crystal & symmetry & system & method & remark & result \\
\hline
Ni2PTe2 & P63/mmc & Pt substituting for Ni, 1 in 12 & DFT (LDA) & - & electronic DOS in a window of about ±0.4 eV centered on the Fermi energy 0.566 states/eV per atom \\
AgAu$_2$ & I4/mmm, No. 139 & neutral Ag-site vacancy, Ag-rich case, periodic cell with 27 atoms & DFT-HSE06 & doubtful: it includes the strain energy of another functional's geometry & defect formation energy 0.7 eV \\
In$_6$IrSr & Pmma, No. 51 & neutral Ir-site vacancy, 32-site supercell & DFT-r2SCAN & - & mean radial shift ⟨Δr⟩ of the defect's first neighbours (negative if inward) -0.070 Å; largest atomic shift in the host crystal 0.284 Å \\
Pt$_4$V & I4/m, No. 87 & - & PET-OMAD-S (machine-learned potential) & without LO-TO splitting & highest Γ-point phonon frequency 200 1/cm \\
Al$_3$Pt$_2$Rh & P4/mmm, No. 123 & - & r2SCAN+SOC & - & electronic DOS in a window of about ±0.2 eV centered on the Fermi energy 0.362 states/eV per atom \\
Al$_2$InZn$_2$ & - & (100) film, ≈10-Å-thick layer with the outermost In substituted by Mg, indices in the ordered crystal's lattice basis & HISS & doubtful & electronic DOS in a window of about ±0.2 eV centered on the Fermi energy 0.367 states/eV per atom \\
Cu$_3$RuS$_4$ & I$\bar{4}$2m, No. 121 & neutral S-on-Ru antisite, supercell size: 32 atoms, reference: pure elements & DFT-PBEsol & - & defect formation energy 1.7 eV \\
Ag$_2$Mg$_5$Ca(0 1 0) surface & Immm, No. 71 & 13.0 Å thick film & DFT-PBEsol & - & surface energy per unit area 0.8 J/m^2 \\
Mo$_5$Nb$_4$Ta(1 1 0) surface & P4/mmm, No. 123 & 4.5 Å thick film & DFT-r2SCAN & - & electron work function 4.4 eV \\
AlTa$_2$(0 0 1) surface & I4$_1$/amd, No. 141 & 19.4 Å thick film & MACE-MPA-0 (machine-learned potential) & - & surface energy per unit area 1.7 J/m^2 \\
CaTi2O4 & Cmcm & Sr substituting for Ca, 1 in 6 & DFT-PBEsol & - & ΔE$_{sub}$ 0.6 eV \\
Pb$_2$Cd$_2$RbCs$_3$ & Pm, No. 6 & - & PET-OMat-S (machine-learned potential) & - & E$_f$ -0.2 eV/atom \\